First-principles data

Compound, Case, Theory, Remark, Energetically favoured charge state with EF at the top of the Al0.25Ga0.75N valence band [e], Stable charge q at the Al0.25Ga0.75N conduction-band edge Fermi level position [e]
"near-interface Ga dangling bond (3 × N back bonds) with NH2 added, SiO2 on polar Al0.25Ga0.75N faces", "within Al0.25Ga0.75N at 0.6 Å from interface 1, formed by SiO2 and the metal-polar (0001) surface of Al0.25Ga0.75N", HSE06, one site in one model; shallow levels aren't counted; a lower structure may be missing; the passivant also bonds to other atoms; its depth differs with its charge, 2, 0.00
Se-substituted two-Si-backed N dangling bond in the interface region of Si3N4 on polar Al0.25Ga0.75N surfaces, "interface 1, a-Si3N4 on the metal face of Al0.25Ga0.75N(0001), 3.3 Å into the Si3N4", r2SCAN, one site in one model; shallow levels aren't counted; the carrier is trapped on other atoms nearby, 1, 0.00